Computed values

(Al₂O₃)₀.₃₁₆(ZrO₂)₀.₄₆₁(HfO₂)₀.₂₂₄ glass by DFT (r2SCAN) (remark: a learned potential made the glass) → static dielectric constant 15.9
Si₀.₉₃Zr₀.₀₇O₀.₅₈N₀.₉₄₇ glass by r2SCAN with HSE06's shift (remark: a learned potential made the glass) → calculated optical band gap Eg from the Tauc plot 3.68 eV, refractive index at a wavelength of 633 nm 1.901
amorphous Hf58La23Ta19 oxide by r2SCAN with HSE06's shift (remark: a learned potential made the glass) → calculated optical band gap Eg from the Tauc plot 5.20 eV, refractive index at a wavelength of 633 nm 2.084
(In₂O₃)₀.₃₉₉(SnO₂)₀.₂₆₆(ZnO)₀.₂₃₈(GeO₂)₀.₀₉₈ glass by r2SCAN with HSE06's shift (remark: a learned potential made the glass) → refractive index at a wavelength of 633 nm 2.091
(Ta₂O₅)₀.₅₅₇(Y₂O₃)₀.₃₃(TiO₂)₀.₁₁₃ glass by DFT (r2SCAN) (remark: a learned potential made the glass) → static dielectric constant 19.7
Ge₂₂Si₆Te₄₃.₉Se₂₈.₁ glass by r2SCAN+D3 (remark: a learned potential made the glass) → calculated Eg (without band tails) 1.23 eV
amorphous Hf87Zr13 oxynitride with 6% N by r2SCAN+rVV10 (remark: a learned potential made the glass) → ρ 8.919 g/cm^3, elastic modulus (E) 148 GPa, average cation coordination number 6.33, average bond length d_avg 2.112 Å, ΔEf -3.58 eV per atom
amorphous Al57B43 oxide by r2SCAN+rVV10 (remark: a learned potential made the glass) → ρ 2.640 g/cm^3, elastic modulus (E) 101 GPa, average cation coordination number 3.95, average bond length d_avg 1.669 Å, ΔEf -2.90 eV per atom
Si₀.₆₆Al₀.₃₄O₀.₅₆₃N₀.₈₄₅ glass by r2SCAN with HSE06's shift (remark: a learned potential made the glass) → calculated optical band gap Eg from the Tauc plot 4.93 eV, refractive index at a wavelength of 633 nm 1.863
(La₂O₃)₀.₁₃₆(TeO₂)₀.₈₆₄ glass by r2SCAN+rVV10 (remark: a learned potential made the glass) → ρ 5.616 g/cm^3, elastic modulus (E) 45.6 GPa, average cation coordination number 4.77, average bond length d_avg 2.173 Å, ΔEf -1.71 eV per atom
(La₂O₃)₀.₁₉₈(SiO₂)₀.₃₃₅(HfO₂)₀.₂₅₁(SrO)₀.₂₁₆ glass by DFT (r2SCAN) (remark: a learned potential made the glass) → static dielectric constant 15.1
As₆Se₇₄S₂₀ glass by r2SCAN with HSE06's shift (remark: a learned potential made the glass; this method failed a lab check: Tauc gap, between like materials) → calculated optical band gap Eg from the Tauc plot 1.68 eV
amorphous Al52Ca25P23 oxide by DFT (r2SCAN) (remark: a learned potential made the glass) → static dielectric constant 7.44
Si₁₀Sb₁₂Te₁₉.₅Se₅₈.₅ glass by a learned potential → ρ 4.564 g/cm^3, atomic number density 31.06 atoms/nm³
amorphous Fe68Nb16Si16 by DFT (r2SCAN) (remark: a learned potential made the glass) → ρ 7.404 g/cm^3, average number of nearest neighbors per atom 12.5, average bond length d_avg 2.636 Å, ΔEf -0.0332 eV per atom
SiON₀.₆₆₇ glass by DFT (r2SCAN) (remark: a learned potential made the glass) → formation energy E_f -2.04 eV per atom
amorphous Fe77B23 by DFT (r2SCAN) (remark: a learned potential made the glass) → ρ 7.304 g/cm^3, average number of nearest neighbors per atom 12.1, average bond length d_avg 2.453 Å, ΔEf 0.0160 eV per atom
(HfO₂)₀.₆₅₂(Al₂O₃)₀.₁₂₄(ZrO₂)₀.₂₂₅ glass by DFT (r2SCAN) (remark: a learned potential made the glass) → static dielectric constant 17.8
Al₀.₅₄Y₀.₄₆O₁.₂₄₅N₀.₁₇ glass by r2SCAN+rVV10 (remark: a learned potential made the glass) → ρ 4.179 g/cm^3, elastic modulus (E) 122 GPa, average cation coordination number 5.17, average bond length d_avg 2.095 Å, ΔEf -3.26 eV per atom
amorphous Fe53Co33Y14 by DFT (r2SCAN) (remark: a learned potential made the glass) → ρ 7.196 g/cm^3, average number of nearest neighbors per atom 12.2, average bond length d_avg 2.696 Å, ΔEf 0.0485 eV per atom
Ge₃₈Te₆₂ glass by r2SCAN+rVV10 (remark: a learned potential made the glass) → ρ 5.413 g/cm^3, elastic modulus (E) 22.2 GPa, average number of nearest neighbors per atom 2.75, average bond length d_avg 2.692 Å, ΔEf 0.0589 eV per atom
amorphous Ti47Hf30Zr23 oxide by DFT (r2SCAN) (remark: a learned potential made the glass) → static dielectric constant 25.2
amorphous Ge22As13Se55S10 by r2SCAN with HSE06's shift (remark: a learned potential made the glass) → refractive index at a wavelength of 1550 nm 2.488
(Al₂O₃)₀.₅₆₉(SiO₂)₀.₂₂₈(HfO₂)₀.₁₄₆(Y₂O₃)₀.₀₅₇ glass by r2SCAN with HSE06's shift (remark: a learned potential made the glass) → calculated optical band gap Eg from the Tauc plot 6.03 eV, refractive index at a wavelength of 633 nm 1.707